When NiInSn (Ima2) (on the lattice of AgInSn) is calculated with PET-OMat-S (machine-learned potential) (remark: without LO-TO splitting), the highest zone-center phonon is 106 cm⁻¹.
We ran HSE06 on Rb2LiIrO6 (Fm-3m) and found that its calculated band gap is 1.22 eV.
We ran v2-sregTM on Na2CuAsTe4 (I-42m) and found that its calculated band gap is 0.00 eV.
When Ba2HgGe (Fm-3m) is calculated with r2SCAN, the bulk modulus is 31 GPa.
When Mo2RuNi (Pmmm) is calculated with r2SCAN, the density is 10.58 g/cm³, the mean distance to the nearest neighbour is 2.655 Å, the lattice constant a is 2.735 Å, the lattice constant b is 3.786 Å, the lattice constant c is 5.328 Å and the mean distance from the Ru site to its 12 nearest neighbours is 2.695 Å.
We ran SevenNet-0 (machine-learned potential) on Au2ZnGeS3Te (Cm) (remark: doubtful: it relaxed to a cell whose proportions differ from the given one's by over 8%) and found that its bulk modulus is 20 GPa.
We ran r2SCAN on Ti3In (Fmmm) and found that its volume is 18.0 Å³ per atom.
When SrCuTeF (P4/nmm) (+2.4% uniaxial strain along [100], other dimensions held) is calculated with HSE06, the calculated smallest direct gap is 2.402 eV.
When Ca2PdAu (Fm-3m) (+0.5% biaxial strain in the (110) plane) is calculated with SOGGA (remark: without LO-TO splitting), the highest zone-center phonon is 219 cm⁻¹.
We ran optB88-vdW on MgGeSe2 (P-3m1) and found that its volume is 22.9 Å³ per atom.
When ScAuAg2 (I4/mmm) is calculated with rSCAN, the density of states within about 0.2 eV of the Fermi level is 0.377 states/eV per atom and the mean Fermi velocity is 5.764 10⁵ m/s.
When Li2ScYSe4 (P2/m) is calculated with HSE06, the calculated smallest direct gap is 2.272 eV.
When HfZrCN (P4/mmm) is calculated with LDA, the bulk modulus is 277 GPa.
We ran EAM (force field) on Pt4Cu (I4/mmm) (remark: without LO-TO splitting) and found that its highest zone-center phonon is 216 cm⁻¹.
We ran r2SCAN on K2NiF4-type Rb2MgF4 (I4/mmm) (+2% uniaxial strain along [100]) and found that its energy relative to the unstrained cell is 1.429 meV/atom and its uniaxial stress, positive in tension is 1.388 GPa.
We ran PBEsol on RbFeSe2 (I-4m2) (remark: not the ground state) and found that its calculated band gap is 0.00 eV.
When MgLuCu3Ag (R3m) (on the lattice of MgScCu3Ag) is calculated with PBEsol, the density of states within about 0.2 eV of the Fermi level is 0.502 states/eV per atom.
Experimentally, unstrained AlN (wurtzite, P63mc) has a static permittivity of 8.5 (300 K). We ran PBEsol on AlN (Fm-3m) (-1% biaxial strain in the (110) plane) and found that its static dielectric constant is 17.1.
We ran rVV10 on SiGeS2 (Cm) and found that its volume is 23.5 Å³ per atom.
We ran rMS-RPBEl on La3O4Br (P4/mmm) and found that its calculated smallest direct gap is 3.682 eV.
We ran LDA on Ir2ZnAl (P4/mmm) and found that its formation energy is -0.70 eV per atom.
When Mg2HgPb (Fm-3m) is calculated with vdW-DF2, the formation energy is -0.01 eV per atom.
When AgGaP2Se5S (P1) is calculated with PBEsol+D3(BJ), the volume is 21.2 Å³ per atom.
We ran B1WC on GeSi5 (I-4m2) (-2.4% uniaxial strain along [001]) and found that its calculated band gap is 0.88 eV.